interstitial zirconium within the layer of free-standing single-layer 1T-ZrS2 by dielectric-dependent range-separated hybrid r2SCAN (remark: such values missed their lab check) => (+/2+) level relative to the valence band maximum 1.70 eV, (+/2+) level's depth below the conduction band minimum 1.16 eV, Fermi-level position of the +2/+1 charge-state transition, with the vacuum level as zero -5.81 eV
substitutional W on an In site near the amorphous HfO2/amorphous In3GaZn2O8 interface, a-In3GaZn2O8 side of interface 1, d = 3.0 Å by r²SCAN (remark: one site in one model; one charge is only metastable; the glass itself may hold the carrier; the same calculation in HSE06 missed its lab check) => (+3/+2) charge transition level above the a-In3GaZn2O8 VBM 1.26 eV
amorphous form of Ga2O3, Ga atom (bonded to 5 O at 1.78 to 2.06 Å), quenched structure 2, no defects by LAK on r2SCAN geometries (remark: such values missed their lab check; a learned potential made the glass) => ⁷¹Ga quadrupolar coupling constant C_Q -12.2 MHz
dissociation step *SiH2CH3 → *CH3 + *SiH2 on the (0001) facet of Ru by r2SCAN+rVV10//rev-vdW-DF2 (remark: the same calculation in rev-vdW-DF2 missed its lab check; a bond is so stretched that an adsorbate may be little more than its pieces; the barrier may be far too high, as the path may not begin at the reactant's lowest pose) => E_a from the adsorbed reactant 1.12 eV
elementary step H2O* + I* → HI* + OH* on Mo(111) by optB88-vdW//rev-vdW-DF2 (remark: the same calculation in rev-vdW-DF2 missed its lab check) => activation energy E_a (reference: reactants adsorbed separately) 1.46 eV
gaseous InMe2(iBu), name: isobutyldimethylindium by binary-encounter-Bethe (BEB) theory on Hartree-Fock orbitals with an ωB97M-V threshold (remark: not checked against measurements) => electron-impact TICS at 70 eV 21.0 Å², electron-impact TICS at 100 eV 20.5 Å², electron-impact TICS at 200 eV 16.3 Å², electron-impact TICS at 500 eV 9.66 Å², electron-impact TICS at 1000 eV 5.89 Å²
conversion of [TiO(C3H2O4)(H2O)3] to [Ti(C3H3O4)2(OH)2(H2O)] in water with uptake of C3H4O4 and release of H2O, ligand, in any protonation state: malonate by PBE0-D3(BJ)/SMD//B3LYP-D4 with no outer waters (remark: not checked against measurements, and ωB97M-V/SMD's mean absolute error on binding constants is 8.1 log units) => log_10 K (25 °C) 2.0
Σ = 13 (431)[-111] symmetrical tilt boundary in CsCl-type RuAl by RPBE (remark: not checked against measurements) => grain boundary energy per unit area 1.417 J m⁻²